DFT results

* MoYB4 (No. 55), start: r²SCAN, carriers: electrons: G0W0 from r2SCAN minimum eigenvalue of the G0W0 electron effective mass tensor 0.44 m₀, largest principal electron effective mass (G₀W₀) 0.64 m₀, assured DOS mass md* for electrons from G₀W₀ 1.43 m₀, electron complexity factor (G0W0) 4.7, assured electron complexity factor (G0W0) 4.7
* Ni3Zr4S8 (P3m1), start: r²SCAN, carriers: electrons: G0W0 from r2SCAN minimum eigenvalue of the G0W0 electron effective mass tensor 0.87 m₀, largest principal electron effective mass (G₀W₀) 1.24 m₀, assured DOS mass md* for electrons from G₀W₀ 3.61 m₀, electron complexity factor (G0W0) 7.2, assured electron complexity factor (G0W0) 6.1
* Na6LiSc14As7S14 (R-3), start: r²SCAN, carriers: electrons: G0W0 from r2SCAN minimum eigenvalue of the G0W0 electron effective mass tensor 0.38 m₀, largest principal electron effective mass (G₀W₀) 2.06 m₀, assured DOS mass md* for electrons from G₀W₀ 1.74 m₀, electron complexity factor (G0W0) 6.2, assured electron complexity factor (G0W0) 6.2
* cinnabar mercuric telluride (No. 152), start: r²SCAN, carriers: electrons: G0W0 from r2SCAN minimum eigenvalue of the G0W0 electron effective mass tensor 0.19 m₀, largest principal electron effective mass (G₀W₀) 0.35 m₀, assured DOS mass md* for electrons from G₀W₀ 0.30 m₀, electron complexity factor (G0W0) 1.1, assured electron complexity factor (G0W0) 1.1